Simulation summary

Compound; Functional; Nitrogen-hydrogen distance in the activated complex (bond being broken) [angstrom]; ν‡ (magnitude of the imaginary frequency, fixed slab) [cm^-1]; net atomic Bader charges summed over the adsorbate in the transition state [e]; E_ZPE(TS) − E_ZPE(IS) [eV]
Hf(NH2)F4(a) → Hf(NH)F4(a) + H(a) on HfN(100)-Hf/N; rev-vdW-DF2; 1.44; 1356; -1.06; -0.15